Ga3Al2P4As in Cm, (010) facet, d_slab = 3.9 Å by PBEsol -> average nearest-neighbour interatomic distance 2.302 Å, film thickness t from the outermost nuclear positions 2.613 Å, separation of the closest pair of atoms 2.280 Å
YScCl6 in R3 by PBE+D3(BJ) -> elastic stiffness coefficient c13 4.38 GPa, elastic stiffness coefficient c33 21.24 GPa, elastic stiffness coefficient c44 4.87 GPa, Hill-averaged Poisson ratio 0.292